Computed values

We ran MS2 on tetragonal potassium hexachloroniobate(V) (I-4m2) (remark: doubtful: it includes the strain energy of another functional's geometry) and found that its energy relative to the P21 structure is 2.68 meV/atom.
When high quartz (silica) is calculated with PBE, the energy relative to the P21 structure is 9.47 meV/atom.
We ran PBEsol on tetragonal ordered Hf0.5Zr0.5O2 (I41/a) and found that its energy relative to the P21 structure is 34.37 meV/atom.
When wurtzite SiGe (P63mc) is calculated with PET-OMat-S (machine-learned potential), the energy relative to the P21 structure is 15.49 meV/atom.